Computed values

Within PET-OMAD-S (machine-learned potential), Mo2AsP (Pmc21) is found to have a volume of 15.0 Å³ per atom.

Within LDA, SnMgPAs (I2₁2₁2₁) is found to have a volume of 25.4 Å³ per atom.